r2SCAN meta-GGA gives Li2 Na1 S2 Se2 V1 (space group Cmm2) a mean atomic volume of 31.6 Å3/atom.